DFT results

Task: estimate the HSEsol result for TaSi₂C₃ (P3m1, trigonal) ([0001] axis strained uniaxially by -1%).
Answer: DOS within ~0.2 eV of EF 0.258 states/eV per atom, energy relative to the unstrained structure 1.563 meV per atom and uniaxial stress (tension positive) -4.429 GPa